At the r2SCAN meta-GGA level, migration of the copper interstitial in zinc-blende indium phosphide (1+ charge state) shows a migration barrier (in all three dimensions) of 0.75 eV.
At the HSE06 hybrid DFT level, migration of the palladium interstitial in ordered zinc-blende Si0.5Ge0.5 in F-43m (neutral charge state) shows a migration barrier (in all three dimensions) of 0.30 eV.